Simulation summary

Calculations on Ba2Sr2Mg4Si3Ge in I4mm with GAM yield an average volume per atom of 27.4 Å³/atom.